DFT results

At the r2SCAN on HSE06 geometries level, a sulfur-for-oxygen substitution (S_{O}) in bixbyite In₂O₃ (charge +3, spin 1/2, about C1 symmetry) (remark: this charge is never the stable one) shows a net spin on all the In atoms of 0.01 electrons, a net spin on all the O atoms of 0.60 electrons and a net spin on all the S atoms of 0.39 electrons.

According to r2SCAN on HSE06 geometries, the indium–vacancy pair (V_{Si}–In_{Si}) in diamond cubic Si (Fd-3m, no. 227) (charge 0, spin 1/2, about C2h symmetry) (remark: sensitive to the k-mesh) has a net spin on all the In atoms of -0.01 electrons and a net spin on all the Si atoms of 1.01 electrons.